At the HSE06 level, a nearest-neighbor W_Hf–Vac_O pair in m-HfO2 (charge +2, spin 1, on the O site with 3 Hf at a mean 2.08 Å, about C1 symmetry, nucleus: W with 6 O at 1.93 to 2.23 Å, part of the defect and with the most spin) (remark: transition-metal guests' couplings missed their lab check; much of the isotropic part may be the PAW potential's error; the PAW potential made test molecules' isotropic parts too large; the orbital term is left out, and may be large; the isotropic part lacks core polarization; in a test radical the isotropic part was over 25% off the all-electron value) shows a principal ¹⁸³W hyperfine value (smallest in size) of -28.6 MHz, a principal ¹⁸³W hyperfine value (middle in size) of -62.0 MHz and a principal ¹⁸³W hyperfine value (largest in size) of -76.8 MHz.